Simulation summary

With DFT-HSE06, we obtain for a Si atom (bonded to 1 O at 1.68 Å and 2 Si at 2.40 Å; 2.5 Å from the defect's centre; 1.3 Å into the Si from the interface) at a regular Si-Si bond with added F (charge -1; 1.2 Å into the Si from the interface) in a stack of nitrided SiO$_2$/Si(001) (remark: one small model of the interface; atoms move off their sites) an IAO partial charge on Si in the ground state of 0.37 e.